Calculated properties

- Pd solute atom at the [0001]-tilt Σ7 (21-30) symmetric GB in hexagonal close-packed Ru, solute swapped for a Ru atom 2.1 Å from the plane of the boundary, one per 0.61 nm² of boundary area: r²SCAN (remark: this method missed its lab check) energy change on moving the solute from a substitutional site in bulk Ru to the segregation site -0.25 eV